Computed values

With r2SCAN, we obtain for an Er dopant on a Si site in hafnon (HfSiO₄) (remark: this charge state isn't settled) a distance between Er and its nearest neighbor O in the +3 charge state of 1.99 Å, an off-centre displacement of the Er atom at charge +3 of 1.56 Å, a distance between Er and its nearest neighbor O in the +2 charge state of 2.02 Å, an off-centre displacement of the Er atom at charge +2 of 1.38 Å, a distance between Er and its nearest neighbor O in the 0 charge state of 2.00 Å and an off-centre displacement of the Er atom at charge 0 of 0.52 Å.